DD-RSH-CAM predicts that a zirconium-on-indium substitution (Zr_In) in cubic ordered In₀.₇₅Al₀.₂₅As [P4̄3m, No. 215] (ordered alloy) has a distance between Zr and its nearest neighbor As in the +1 charge state of 2.60 Å and a zirconium displacement from the lattice site in the +1 charge state of 0.02 Å.

HSE06 predicts that a zirconium-on-aluminum substitution (Zr_Al) in CuAu-ordered Ga₀.₅Al₀.₅As [P4̄m2, No. 115] (ordered alloy) has a distance between Zr and its nearest neighbor As in the +1 charge state of 2.57 Å and a zirconium displacement from the lattice site in the +1 charge state of 0.03 Å.